The (111) surface plane of Sn7Li3Te10 (space group P4/mmm, No. 123) was studied in r2SCAN, where its γ_surf equals 0.20 J/m^2.
Within r2SCAN, the (10-2) surface of Zr24GeO47 (space group P1) is found to have a γ_surf of 1.29 J/m^2.
Within r2SCAN, the (001) surface plane of K15Ga7Al8O28NH2F3 (space group P1, No. 1) is found to have a γ_surf of 0.66 J/m^2.
Within r2SCAN, the (30-32) surface of LiTa2B6 (space group P6/mmm) is found to have a γ_surf of 2.85 J/m^2.
The (001) surface plane of AlTi3 (space group I4/mmm, No. 139) was studied in r2SCAN, where its γ_surf equals 1.90 J/m^2.
The (201) surface plane of FeSi-type AlPt was studied in r2SCAN, where its γ_surf equals 1.85 J/m^2.
The (111) surface plane of In12Ag6Pd8IrRhLi4 (space group F-43m, No. 216) was studied in r²SCAN+rVV10, where its γ_surf equals 1.19 J/m^2.
The (011) surface plane of Cu3Ir8Ta5Ti3Si8 (space group Amm2, No. 38) was studied in r2SCAN (remark: may be polar), where its γ_surf equals 2.17 J/m^2.
The (01-15) surface of Ag2MgCdI6 (space group R3) was studied in r2SCAN, where its γ_surf equals 0.09 J/m^2.
Within r2SCAN, the (210) surface plane of double perovskite CaBa2TeO6 is found to have a γ_surf of 1.27 J/m^2.
Within r2SCAN, the (001) surface plane of Zr6In2P3S6 (space group C2/m, No. 12) is found to have a γ_surf of 0.07 J/m^2.
Within r2SCAN, the (10-2) surface plane of GaPdY2 (space group P21/m, No. 11) is found to have a γ_surf of 1.16 J/m^2.
The (110) surface plane of W2ScN4 (space group Pnnm, No. 58) was studied in r2SCAN, where its γ_surf equals 1.83 J/m^2.
Within r2SCAN, the (310) surface of PtCu3N (space group Pm-3m) is found to have a γ_surf of 1.58 J/m^2.
The (102) surface plane of GaCo2Ta2As (space group I-42d, No. 122) (spin-paired calculation) was studied in r2SCAN, where its γ_surf equals 2.65 J/m^2.
The (100) surface plane of Sr2As7I (space group P213, No. 198) was studied in r2SCAN, where its γ_surf equals 0.29 J/m^2.
Within r2SCAN, the (113) surface plane of Ti2BN (space group P21/m, No. 11) is found to have a γ_surf of 2.11 J/m^2.
The (001) surface plane of Ni8N (space group Pmma, No. 51) was studied in r2SCAN, where its γ_surf equals 0.60 J/m^2.
Within r2SCAN, the (001) surface plane of Pd2Co2Ta3 (space group I4/mmm, No. 139) is found to have a γ_surf of 1.92 J/m^2.
The (21-30) surface plane of ZnNiLa (space group P-62m, No. 189) (spin-paired calculation) was studied in r2SCAN, where its γ_surf equals 1.09 J/m^2.
The (105) surface plane of Co2UB2 (space group I4/mmm, No. 139) was studied in r2SCAN, where its γ_surf equals 2.29 J/m^2.
The (01-12) surface plane of LaGe3 (space group R-3m, No. 166) was studied in r2SCAN, where its γ_surf equals 0.63 J/m^2.
The (010) surface plane of TaCu5Nd2Ba4O14 (space group Pmm2, No. 25) was studied in r2SCAN, where its γ_surf equals 0.94 J/m^2.
Within r2SCAN, the (110) surface plane of Lu10Li10O19 (space group P21/m, No. 11) is found to have a γ_surf of 1.41 J/m^2.
The (010) surface plane of coesite (SiO2) was studied in r2SCAN (remark: may be polar), where its γ_surf equals 2.57 J/m^2. As measured, SiO2 (amorphous, fused silica) has a mean surface energy of 0.3 J/m² (approximate, solid-vapour).
Within r2SCAN, the (011) surface plane of Pd14MnLiS16 (space group Cm, No. 8) (remark: may be polar) is found to have a γ_surf of 0.86 J/m^2.
Within r2SCAN, the (20-1) surface plane of ordered Ge0.5Si0.5 (space group P21, No. 4) is found to have a γ_surf of 1.34 J/m^2.
Within r2SCAN, the (001) surface plane of Ac3GeS2 (space group Immm, No. 71) is found to have a γ_surf of 0.76 J/m^2.
Within r2SCAN, the (001) surface of Re3TcGa2Al2Si4 (space group P4mm) (remark: may be polar) is found to have a γ_surf of 1.96 J/m^2.
The (210) surface of Rb3CrSe4 (space group Pnma) was studied in r²SCAN+rVV10, where its γ_surf equals 0.32 J/m^2.
Within r2SCAN, the (01-18) surface of Sc2HfTaRu4 (space group R-3m) is found to have a γ_surf of 2.54 J/m^2.
The (100) surface plane of ordered K0.5Li0.5Ba0.5Ca0.5H3 (space group F-43m, No. 216) was studied in r2SCAN, where its γ_surf equals 0.38 J/m^2.